First-principles data

gas-phase dissociative electron attachment e⁻ + AlMe2(CF3) → AlMe(CF3)⁻ + CH3 | ωB97M-V//ωB97X-D3(BJ) (remark: not checked against measurements) | reaction threshold energy from thermochemistry at 0 K: 1.88 eV
gas-phase reaction MoO2Br2 + HOSiH2OSiH2OH → MoO2(OSiH2OSiH2OH)Br + HBr, second reactant: a molecular model of a pair of neighbouring silanols; surface modeled: silica | ωB97M-V//ωB97X-D3(BJ) (remark: not checked against measurements; the new group bends back onto the metal, which a surface may not allow) | enthalpy of reaction at 298 K: -14.0 kJ mol⁻¹ | ΔrG(100 °C, 1 bar): 4.5 kJ mol⁻¹ | ΔrG(200 °C, 1 bar): 9.5 kJ mol⁻¹ | ΔrG(300 °C, 1 bar): 14.4 kJ mol⁻¹ | ΔrG(400 °C, 1 bar): 19.2 kJ mol⁻¹
RuSi (Pm-3m), C trapped at a vacancy of Si, C next to 1 Si and 4 Ru, including the vacancy's formation, C taken from diamond, removed Si referred to the pure element | r²SCAN (remark: not checked against measurements) | dissolution energy neglecting zero-point vibrations: 2.91 eV
gaseous SiH(NH2), name: amidohydridosilicon | ωB97M-V//ωB97X-D3(BJ) | Si 3p contribution to the hole orbital after ionisation without geometry relaxation: 51 % | Si 3s contribution to the hole orbital after ionisation without geometry relaxation: 28 % | H 1s contribution to the hole orbital after ionisation without geometry relaxation: 16 % | RMS radius of the orbital vacated by vertical ionization: 1.6 Å
N_O in amorphous Ga-Zn oxide (Ga:Zn = 1:5), O site with original O–Zn bond lengths of 1.85, 1.94, 2.02 and 2.44 Å, EF at the CBM, referenced to ½N2 and ½O2 | HSE (remark: a learned potential made the glass; not checked against measurements, and a related check on crystals missed; one site in one model) | defect formation energy, q = +1: 5.05 eV
wurtzite gallium(III) nitride (P6_3mc), Au incorporated on the Ga sublattice, charge -2, atom: N with 3 Ga at 1.87 Å and 1 Au at 2.31 Å, 2.3 Å from the defect | HSE06 ΔSCF on r²SCAN geometries (remark: such values missed their lab check) | ΔEB(N 1s) relative to the perfect crystal: -1.76 eV
amorphous In-Ga-Zn oxide (In:Ga:Zn = 1:1:2), O atom (bonded to 1 In, 1 Ga and 2 Zn; 2.57 Å from the defect) at an O vacancy holding two H (charge +2; as one H on metal and a hydroxyl; the missing O was bonded to 1 In and 3 Zn; nearest metals Zn at 2.0 Å, Zn at 2.0 Å, In at 2.1 Å, Zn at 2.4 Å and Zn at 3.6 Å) | r²SCAN (remark: such values missed their lab check; a learned potential made the glass) | ¹⁷O C_Q: 3.51 MHz | electric field gradient asymmetry parameter: 0.38
aqueous etch step in which water, assisted by H3PO4, cleaves the Si-Si bond of the Si cluster model Si(SiH3)(OH)2-SiH3, extra explicit H2O: 3, etchant: 1 mol/L, pathway: direct, no adduct | PBE0-D3(BJ)/SMD//B3LYP-D4 (remark: this method missed its lab check) | activation free energy at 25 °C (largest rise from the reactants or any earlier minimum): 90.0 kJ mol⁻¹ | log10 k (Eyring, per bond, k in s⁻¹, 25 °C, 1 M etchant): -3.0
beta-Si3N4 (P63/m), Cr on Si's site, charge 0, spin 1, about Cs symmetry, nucleus: Cr with 4 N at 1.79 to 1.84 Å, part of the defect and with the most spin | PBEsol on HSE06 geometries | net unpaired spin inside the atomic Voronoi polyhedron: 1.775 electrons
α-Al2O3 (surface orientation (0001), no adsorbates), ordered monolayer of the phosphonic acid C18H39O3P (R-PO(OH)2 → RPO3H* + H*, R = octadecyl, H* on a surface anion), packing density 5.11 molecules/nm², 1 per supercell | optB88-vdW on rev-vdW-DF2 geometries (remark: not checked against measurements; protons moved, so the layer isn't quite the equation's product; includes a rearrangement of the surface) | energy change per molecule on reaction of the gas with the uncoated surface (negative if energy is released): -5.56 eV
CH3C(C)(CH3)NH2(ads) → CH3C(C)CH3(ads) + NH2(ads) on Ir(111) | non-spin-polarized r²SCAN+rVV10//rev-vdW-DF2 (remark: the same calculation in rev-vdW-DF2 missed its lab check; these minima needn't be the lowest) | forward energy barrier measured from the nearest reactant-side minimum along the reaction path: 0.951 eV | Ea,rev from the local minimum directly following the TS: 0.666 eV
amorphous InGaZnO4 of low density (5.53 g/cm³), Zn atom (bonded to 4 O; 2.98 Å from the defect) at an O vacancy holding two H (charge +2; as one H on metal and a hydroxyl; the missing O was bonded to 1 In and 2 Ga; nearest metals Ga at 1.7 Å, In at 2.2 Å, Ga at 2.5 Å, Zn at 3.0 Å and Ga at 3.5 Å) | LAK on r²SCAN geometries (remark: such values missed their lab check; a learned potential made the glass) | ⁶⁷Zn quadrupole coupling constant (C_Q): -14.6 MHz
diamond cubic silicon (Fd-3m), Y substitutional, lowest formation energy configuration for each q | HSEsol | (-1/0) acceptor level above the valence band: 0.45 eV | pressure coefficient of the energy separation from the VBM up to the (0/-1) level: -5 meV/GPa | d(EC − ET)/dp, 0/-1 level: -12 meV/GPa
free-standing (110) slab of tetragonal (P42/nmc) HfO2 with 6 cation layers, orientation given for a 3.6 × 3.6 × 5.2 Å bulk cell, each surface with 2 NH in place of 2 O per 26 Å² | r²SCAN+rVV10 (remark: the same calculation in HSE06 missed its lab check; it may have no barrier to the lower form; sensitive to the arrangement of H; only metastable; the k-mesh can miss a band edge) | ionization energy from the bulk VBM averaged over both surfaces: 6.55 eV
CH3C(C)CH2* decomposition to CH2C(C)CH2* + H* over Mo/N-terminated β-Mo2N(001) | optB88-vdW//rev-vdW-DF2 (remark: the same calculation in rev-vdW-DF2 missed its lab check) | reaction barrier measured from the adsorbed reactant: 0.43 eV
amorphous mixed oxide of indium, gallium and zinc in the atomic proportions 3:1:1, Zn atom (bonded to 4 O; 2.66 Å from the defect) at interstitial H (charge -1; as a hydroxyl; nearest metals In at 2.5 Å, Zn at 2.7 Å, In at 2.7 Å, In at 2.8 Å and Zn at 3.1 Å) | r²SCAN (remark: not checked against measurements; a learned potential made the glass; it may ionize in a larger cell; metals trap two of the electrons, and in HSE06 such forms are almost never as stable as charge +1; without the cell's charged background, about 0.2 eV higher per unit of positive charge; with the core hole its sign may differ) | initial-state Zn 1s core-level binding energy shift relative to the Zn average in the defect-free film: 0.13 eV | Zn 1s binding energy shift in the initial-state approximation, relative to the same atom without the defect: 0.28 eV